Simulation summary

CaNiZn [C2/m]
functional: r²SCAN
reflectivity (450 nm): 52 %
reflectivity (550 nm): 52 %
reflectivity (633 nm): 55 %
reflectivity (650 nm): 56 %

C6H12MnN8O4 [P-1]
functional: r2SCAN+rVV10
Néel transition temperature: 17 K
mean-field critical temperature: 85 K
Curie–Weiss temperature: -86 K
magnon bandwidth: 8.8 meV

Ca2 Ge1 In3 Ir2 [Cm]
functional: r²SCAN
reflectivity (450 nm): 46 %
reflectivity (550 nm): 48 %
reflectivity (633 nm): 54 %
reflectivity (650 nm): 55 %

Bi1 F7 Si1 [P21]
functional: r2SCAN shifted to the HSE06 gap+SOC
refractive index along the b axis at 589 nm: 1.58
n (λ = 589 nm, E at 34° to a): 1.59
refractive index at 589 nm at 45° to the c axis: 1.60

NbCoIr2 [Amm2]
functional: r²SCAN
ħω_p: 3.27 eV
rms band velocity at the Fermi level: 3.76 ×10⁵ m/s
ρλ: 19.1 ×10⁻¹⁶ Ω m²
smallest principal plasma frequency: 3.13 eV
max. plasma freq.: 3.49 eV
ρλ product along the best axis: 15.8 ×10⁻¹⁶ Ω m²

Np1 Rb1 Rh1 Se3 [P21/m]
functional: r2SCAN+rVV10
Rh-projected spin moment magnitude from a calculation with spin-orbit coupling: 0.39 μB
Np-projected spin moment magnitude from a calculation with spin-orbit coupling: 3.21 μB

phosphenic fluoride (PO2F) [P212121]
functional: r2SCAN+rVV10
number of electrons in occupied 3p states per P atom: 1.1
mean energy of the filled phosphorus 3p states measured from the valence band edge: -5.88 eV
number of electrons in occupied 2p states per O atom: 5.0
mean energy of the filled oxygen 2p states measured from the valence band edge: -2.75 eV
number of electrons in occupied 2p states per F atom: 5.5
mean energy of the filled fluorine 2p states measured from the valence band edge: -5.02 eV

C10H14S2 [C2/c]
functional: r2SCAN+rVV10
V/N: 9.6 Å^3/atom

C16H17BrClNO2 [P-1]
functional: r2SCAN+SOC
energy separation of the spin-split valence bands: 0.00 meV
valence-band linear Rashba/Dresselhaus spin-splitting coefficient: 0.00 eV Å
spin splitting of the conduction band: 0.00 meV
conduction-band spin-splitting constant α: 0.00 eV Å

CoRh5Al6 [Immm]
functional: r²SCAN
main component Vzz of the EFG tensor at Co: -0.79 ×10²¹ V/m²
asymmetry parameter η of the Co EFG tensor: 0.61
magnitude of CQ(Co): 8.06 MHz
Co NQR frequency ν_NQR (highest line): 1.66 MHz

Sc4Ir2In5 [P2/m], 193Ir Mössbauer spectrum
functional: r²SCAN
δ(Ir) relative to metallic Ir: 1.29 mm/s

Pb4 S5 Sn1 [I4/mmm]
functional: r2SCAN+rVV10 shifted to the HSE06 gap
static index of refraction (electronic only): 4.11
ε∞: 16.9
RI at 589 nm: 4.59
long-wavelength Δn: 0.006
birefringence (λ = 589 nm): 0.007
direct optical absorption onset E_onset at 1 μm⁻¹: 0.42 eV

Hf2 N6 Sc3 Ta1 [C2/m]
functional: r²SCAN
K0: 255 GPa

Ga1 Ir5 Sc4 [P4/mmm]
functional: r²SCAN
Fermi-level density of states: 0.20 per eV per atom

La5 Sb1 Zn2 [I4/mcm]
functional: r²SCAN
Bader partial charge averaged over La sites: 0.96 e
Bader partial charge averaged over Zn sites: -1.48 e
Bader partial charge averaged over Sb sites: -1.83 e

Cl5 Li1 Mn1 Tl2 [Cmc21]
functional: r2SCAN+U+rVV10
average on-site plus induced spin moment μs per Mn: 5 μB

Ag2 Mg3 Sr1 [C2/m]
functional: r²SCAN
unscreened Drude ħω_p: 4.73 eV
minimum Drude plasma frequency over polarization directions: 3.71 eV
lowest plasmon energy: 9.32 eV
plasmonic figure of merit −ε′/ε″ at 633 nm: 2.3
solar-weighted absorptance of an optically thick sample: 18 %
visible transmittance T_vis at a film thickness of 10 nm: 43 %

RaMnS2 [Cmcm]
functional: r²SCAN
mean-field critical temperature: 577 K
Curie–Weiss temperature: -592 K
magnon bandwidth: 63 meV
maximum magnon velocity v_max: 27 km/s
slowest magnon speed: 2.2 km/s

Ca2 Ir1 P2 Pd1 [Pmc21]
functional: HSE06
calculated energy band gap: 0.00 eV

B2 Ga1 Mg2 Ru5 [Pmc21]
functional: r²SCAN
V/N: 12.8 Å^3/atom

Fe2 Ni1 W1 [I-4m2]
functional: r²SCAN
Im ε_inter at ħω = 0.5 eV: 43
Im ε_inter at ħω = 0.75 eV: 38
Im ε_inter at ħω = 1 eV: 33
Im ε_inter at ħω = 1.25 eV: 33
Im ε_inter at ħω = 1.5 eV: 30
Im ε_inter at ħω = 2 eV: 30

B2 Co5 Zr1 [Immm]
functional: r²SCAN
Co–B nearest-neighbor distance: 2.08 Å
Zr–B nearest-neighbor distance: 2.62 Å

Cu12 Ni5 Sr2 [R-3m]
functional: r²SCAN
V/N: 13.6 Å^3/atom

Mo1 Ni1 P3 W1 [C2/m]
functional: r²SCAN
Ni–P nearest-neighbor distance: 2.24 Å
Mo–P nearest-neighbor distance: 2.40 Å
W–P nearest-neighbor distance: 2.43 Å

zirconium dioxide (ZrO2) [Pnma]
functional: r²SCAN
single-crystal elastic constant C44: 105 GPa
single-crystal elastic constant C55: 37.7 GPa
single-crystal elastic constant C66: 77.0 GPa

C24H38N8O8 [P-1]
functional: r2SCAN+rVV10 shifted to the HSE06 gap
static index of refraction (electronic only): 1.67
ε∞: 2.78
RI at 589 nm: 1.70
long-wavelength Δn: 0.180
birefringence (λ = 589 nm): 0.198
Abbe's number: 29

Mn1 O9 P3 Tl1 [Pnma]
functional: r2SCAN+U
net magnetic moment μ: 0.00 μ_B/atom

Cd3 Er1 [Cmcm]
functional: r²SCAN
Fermi-level density of states: 0.41 per eV per atom

Pd1 Ru1 Te4 [P21/c]
functional: r²SCAN
density of states at the Fermi level with spin-orbit coupling: 0.71 per eV per atom

Ba1 Bi12 Pt4 [Im-3]
functional: r2SCAN+rVV10
barium 5d density of states at the Fermi energy per eV per barium atom: 0.43
platinum 5d density of states at the Fermi energy per eV per platinum atom: 0.38
bismuth 6s density of states at the Fermi energy per eV per bismuth atom: 0.081
bismuth 6p density of states at the Fermi energy per eV per bismuth atom: 0.45

As2 Fe3 O16 [P1]
functional: r2SCAN+U
single-crystal elastic constant C11: 76.6 GPa
single-crystal elastic constant C12: 25.1 GPa
single-crystal elastic constant C13: 34.0 GPa
single-crystal elastic constant C22: 59.2 GPa
single-crystal elastic constant C23: 44.1 GPa
single-crystal elastic constant C33: 72.6 GPa

Zn3GeF8 [Cm]
functional: r²SCAN
main component Vzz of the EFG tensor at Ge: -17.8 ×10²¹ V/m²
asymmetry parameter η of the Ge EFG tensor: 0.14
magnitude of CQ(Ge): 84.5 MHz
Ge NQR frequency ν_NQR (highest line): 14.1 MHz